First-principles data

| Formula | Space group | Case | Theory | Result | lab value |
|---|---|---|---|---|---|
| Pb2Sc4HfO12 | #1 | neutral V_O, O-rich | DFT (r2SCAN) | ΔEf 2.21 eV | - |
| W2N | #194 | - | DFT (r2SCAN) | formation enthalpy -0.25 eV atom⁻¹ | W2N (Fm-3m): formation enthalpy = -17 kcal/mol (298 K) |
| (130) Hg2Nb2O7 surface | #46 | - | DFT (r2SCAN) | surface energy per unit area 0.93 J/m² | - |
| SrO2 | #15 | - | r²SCAN0 | formation enthalpy -2.07 eV atom⁻¹ | SrO2 (I4/mmm): formation enthalpy = -633.4 kJ/mol (298 K) |
| BeSiN2 | #29 | - | G₀W₀@r²SCAN | theoretical lowest direct G₀W₀ quasiparticle gap including SOC 8.03 eV; theoretical difference between the direct and fundamental band gaps (G0W0+SOC) 0.37 eV | - |
| GdLu2H3O3 | Imm2 | - | DFT (r2SCAN) | shear elastic modulus 81 GPa; Young's modulus (Y) 203 GPa | - |
| Y2MgCd3As2Se4 | Pm | neutral Se vacancy, Se-rich | r²SCAN+rVV10 | ΔEf 3.57 eV | - |
| Hf2N2Te | P42/nmc | - | DFT (r2SCAN) | density ρ 8.88 g cm⁻³; formation energy ΔEcp relative to the most competing phases -44 meV per atom; cohesion energy 6.57 eV atom⁻¹ | - |
| VWHg | P4/nmm | (001) surface | DFT (r2SCAN) | work function Φ 4.45 eV | - |
| AlGeAsO6 | #102 | - | DFT (r2SCAN) | high-frequency dielectric constant ε∞ (r2SCAN) 3.83 | - |
| NaZnInSeS2 | #160 | - | DFT (r2SCAN) | total magnetic moment per atom 0.00 Bohr magnetons per atom | - |
| Pd3Cu19Ag2Au12 | #12 | - | DFT (r2SCAN) | shear elastic modulus 43 GPa; Young's modulus (Y) 119 GPa | - |
| KBa4Sr3Ir4Ta4O24 | #215 | neutral V_O | DFT (r2SCAN) | net magnetic moment of the vacancy supercell relative to the pristine supercell 1.13 μ_B | - |
| InGa2Te3 | #12 | - | r²SCAN+rVV10 | V/N 35.0 Å^3/atom | - |
| Ba7Bi2Te4 | P1 | - | r²SCAN+rVV10 | density ρ 5.55 g cm⁻³; formation energy ΔEcp relative to the most competing phases 99 meV per atom; cohesion energy 4.04 eV atom⁻¹ | - |
| Mg8Hg2AlMoTe12 | #1 | - | r²SCAN+rVV10 | formation enthalpy -0.64 eV atom⁻¹ | - |
| MgCrO4 | #2 | - | DFT (r2SCAN) | formation enthalpy -2.24 eV atom⁻¹ | MgCrO4 (phase not stated): formation enthalpy = -318.3 kcal/mol |
| NbW2B | Cmcm | (061) surface | DFT-PBEsol | work function Φ 5.00 eV | - |
| GeSe | #58 | - | r²SCAN+D4 | shear elastic modulus 20 GPa; Young's modulus (Y) 46 GPa | - |
| LaNi9Ge4 | #140 | - | DFT (r2SCAN) | formation enthalpy -0.39 eV atom⁻¹ | - |
| FeW4(N3)23NF | #1 | - | hybrid DFT (HSE06) | theoretical band gap 1.82 eV | - |
| NaNbB2O6 | #36 | - | DFT (r2SCAN) | total magnetic moment per atom 0.00 Bohr magnetons per atom | - |
| Ti2NiPd5 | Cmcm | (111) surface, no spin | DFT (r2SCAN) | surface energy per unit area 2.02 J/m² | - |
| C40 NbSi2 | P6222 | (10-10) surface | DFT (r2SCAN) | surface energy per unit area 2.27 J/m² | - |